First-principles data

## Cmcm ScSi(001) on R-3m Sb(0001)
r2SCAN+rVV10 results
work of separation: 0.87 J/m^2
shortest interatomic distance across the interface: 2.62 Å
V_CPD: -0.59 eV

## As_Ge at the GeO₂/Ge(001) heterointerface, 1.55×10¹⁴ per cm²
hybrid DFT (HSE06) results
remark: a nearly equal site gives another shift; energies inside the oxide are probably several eV too high; an idealized interface; this method failed its lab check
energy change on moving the impurity from the main interface site to a substitutional site in the germanium interior: 0.07 eV
dopant energy on the Ge lattice site in the second Ge atomic layer from the interface, relative to the primary interface site: 0.00 eV
E(Ge site, bulk GeO₂) − E(main interface site): 2.24 eV

## film of cubic LaAlO₃(100) on kesterite Cu₂ZnSnS₄(001)
r2SCAN+rVV10 with HSE06 band edges results
VBO (film relative to the substrate): -2.19 eV
CBO (film relative to the substrate): 1.35 eV

## ScNiGa2 on InP(001)
r2SCAN with HSE06 band edges results
remark: this method failed its lab check
φBn: 0.34 eV
φBp: 0.99 eV

## amorphous Pr₀.₇Ga₀.₃O₁.₅/Ge stack
r2SCAN with hybrid band edges results
remark: a learned potential made the glass; this method failed its lab check; 4f levels left out
CBO (insulator relative to the semiconductor): 2.487 eV
VBO (semiconductor relative to the insulator): 2.048 eV

## cubic YP(100) on a monoclinic Ba₂ZnO₃(001) substrate
r2SCAN+rVV10 results
shortest interatomic distance across the interface: 2.19 Å
interface dipole Δ: 1.56 eV

## fcc Cu(110)/trigonal CaZn₂As₂(0001) interface
r2SCAN+rVV10 with HSE06 band edges results
remark: this method failed a lab check: a barrier's change between two metals on one substrate
φBn: 0.87 eV
φBp: 0.35 eV

## HfS₃/MoSi₂N₄ vdW heterojunction
r2SCAN+rVV10 with HSE06 band edges results
remark: this method failed a lab check: barrier for holes
VBO (bottom layer relative to the top layer): 0.587 eV

## LaZn₅/SiGe(110) stack
DFT (r2SCAN) results
interfacial energy: 0.49 J/m^2

## film of orthorhombic ZnSiN₂(010) on α-CdP₂(100)
r2SCAN+rVV10 with HSE06 band edges results
VBO (film relative to the substrate): -1.16 eV
CBO (film relative to the substrate): 1.60 eV

## cubic NbC(100)/orthorhombic Ag₂GeO₃(001) interface
r2SCAN+rVV10 with HSE06 band edges results
remark: this method failed a lab check: a barrier's change between two metals on one substrate
φBn: -0.02 eV
φBp: 1.26 eV

## cubic Laves phase ZrW₂(110) on a B2 TiRe(110) substrate
r2SCAN+rVV10 results
work of separation: 5.17 J/m^2
shortest interatomic distance across the interface: 2.60 Å
V_CPD: -0.68 eV

## film of orthorhombic MgB₇(001) on trigonal TiS₂(0001)
r2SCAN+rVV10 with HSE06 band edges results
VBO (film relative to the substrate): -0.93 eV
CBO (film relative to the substrate): 0.60 eV

## GaAs0.3125P0.6875/Al0.25Ga0.75P on Al0.25Ga0.75P(001)
HSE06 + spin-orbit coupling results
CBO (second layer relative to the first layer): -0.130 eV
VBO (first layer relative to the second layer): 0.416 eV
theoretical Eg(first layer): 1.953 eV
theoretical Eg(second layer): 2.239 eV

## interface of InP with Al₀.₂₅In₀.₇₅P (substrate: InP(110))
HSE06 + spin-orbit coupling results
CBO (second layer relative to the first layer): 0.226 eV
VBO (first layer relative to the second layer): 0.058 eV
theoretical Eg(first layer): 1.384 eV
theoretical Eg(second layer): 1.668 eV

## Co2Si on GaP(001)
r2SCAN with HSE06 band edges results
remark: this method failed a lab check: a barrier's change between two contacts on one III–V crystal; this method failed a lab check: a barrier's change between two nitrides or other such compounds on Si or Ge
φBn: 1.36 eV
φBp: 0.87 eV

## NbZn3 on 6H-SiC(000-1)
r2SCAN with HSE06 band edges results
remark: this method failed its lab check
φBn: 1.65 eV
φBp: 1.26 eV

## film of cubic MnS(100) on cubic SrO(100)
r2SCAN+rVV10 with HSE06 band edges results
VBO (film relative to the substrate): 2.52 eV
CBO (film relative to the substrate): 0.56 eV

## TaRu on InAlP2(110)
r2SCAN with HSE06 band edges results
remark: this method failed its lab check
φBn: 1.15 eV
φBp: 1.09 eV

## Ta(110)/N-terminated Ta₂N(112̄1) stack
r2SCAN+rVV10 results
work of separation: 4.23 J/m^2
effective work of adhesion min(W_sep, 2γ_metal): 4.23 J/m^2
Young–Dupré contact angle: 61 °
metal–substrate distance: 1.29 Å

## interface of AlP₀.₀₆₂₅As₀.₉₃₇₅ with AlP₀.₃₁₂₅As₀.₆₈₇₅ (substrate: GaAs(001))
HSE06 + spin-orbit coupling results
CBO (second layer relative to the first layer): -0.138 eV
VBO (first layer relative to the second layer): 0.081 eV
theoretical Eg(first layer): 1.987 eV
theoretical Eg(second layer): 1.930 eV

## cubic BaNbO₃(110)/orthorhombic AlInN₂(100) [wurtzite (11-20)] interface
r2SCAN+rVV10 with HSE06 band edges results
remark: this method failed a lab check: a barrier's change between two metals on one substrate
φBn: 0.13 eV
φBp: 2.39 eV

## orthorhombic Fe₃Al₂Si₄(010) on a NiAs-type RhTe(101̄0) substrate
r2SCAN+rVV10 results
work of separation: 2.35 J/m^2
shortest interatomic distance across the interface: 2.38 Å
V_CPD: -0.61 eV

## WSeS/WS₂ vdW heterojunction
r2SCAN+rVV10 with HSE06 band edges results
remark: this method failed a lab check: barrier for holes
VBO (bottom layer relative to the top layer): 0.052 eV